{"compound": "TiO2", "space_group": "Pca21", "system": "at 10 GPa", "method": "SCAN", "computed band gap [eV]": 2.5, "experiment": "TiO2 (phase not stated) at ambient pressure: band gap = 3.2 eV (pure)"}
{"compound": "sphalerite (ZnS)", "system": "-0.75% [111] uniaxial strain", "method": "PBEsol", "lattice constant a [Å]": 5.352, "density [g/cm³]": 4.222, "mean distance to the nearest neighbour [Å]": 2.314, "shortest distance from Zn to its first shell of neighbours [Å]": 2.314, "longest distance from Zn to its first shell of neighbours [Å]": 2.319, "mean transverse strain [%]": 0.185, "experiment": "unstrained ZnS (cubic, F-43m): a = 5.409 Å; unstrained ZnS (sphalerite, F-43m): density = 4.09 g/cm³"}
{"compound": "Fe", "space_group": "I4/mmm, no. 139", "method": "PBE", "density of states within about 0.4 eV of the Fermi level [states/eV per atom]": 1.265, "largest spin moment on one atom [μB]": 1.587, "experiment": "Fe (fcc, Fm-3m): ordered moment = 0.7 μB (for Fe, metastable fcc phase)"}
{"compound": "Ge3SiO8", "space_group": "Cmmm", "method": "TASK", "mean electron effective mass [m_e]": 0.34}